{"formula": "unsaturated Ga bond with As_2O back-bonds near the interface of Al2O3 on cation-terminated In0.5Ga0.5As(001)", "case": "0.5 Å into the In0.5Ga0.5As from interface 2, the lower cation-terminated (001) face of In0.5Ga0.5As against Al2O3, total charge 0, reaction: Ga-F + H2O → Ga-OH + HF", "xc": "r2SCAN", "remark": "one path at one site in one model; an end point may not be fully relaxed; more than one step, with one saddle converged; the path dips below its start; the path dips below its end; only H's modes are counted; not checked against measurements", "ZPE correction to the forward barrier (H) [eV]": -0.049, "ZPE correction to the forward barrier (D) [eV]": -0.035, "ZPVE correction to the reverse reaction barrier with H [eV]": -0.030, "zero-point energy correction to the reverse barrier for deuterium [eV]": -0.021, "ZPE correction to the reaction energy (H) [eV]": -0.019, "reaction ZPE change, products minus reactants, with D [eV]": -0.014}
{"formula": "ZrF4 (β polymorph), (100) surface", "case": "ligand transfer F* + SiFCl3 → Cl* + SiF2Cl2, which hands Cl to a top Zr atom (originally bonded to 6 F), 1.54 nm² cell", "xc": "transition-state theory on r2SCAN+rVV10", "remark": "this method missed its lab check on barriers", "log10(rate/s⁻¹) per free site, from the gas at 1 Torr and 150 °C": -3.2, "log10(rate/s⁻¹) per free site, from the gas at 1 Torr and 250 °C": -2.7, "log10(rate/s⁻¹) per free site, from the gas at 1 Torr and 350 °C": -2.3, "log10 of the rate constant (s⁻¹) from the adsorbed state at 150 °C": 0.8, "log10 of the rate constant (s⁻¹) from the adsorbed state at 250 °C": 2.9, "log10 of the rate constant (s⁻¹) from the adsorbed state at 350 °C": 4.3}
{"formula": "rock salt Zn0.67Mg0.33O with La on 12.5% of the cation sites and compensating vacancies on 6.25% of the cation sites", "case": "stress-free, one quasi-random Zn23Mg16La6O48 cell", "xc": "r2SCAN+rVV10", "cell volume per cation [Å^3]": 21.40}
{"formula": "initial complex of TiH2Cl2 with AlH3 on the gas-phase ligand-exchange pathway to TiH3Cl + AlH2Cl", "case": "singlet", "xc": "ωB97X-D3(BJ)", "r(Al–Cl) for the bond made in the reaction [angstrom]": 4.14, "bond order (Mayer) of the Al–Cl bond formed on going from reactants to products": 0.00}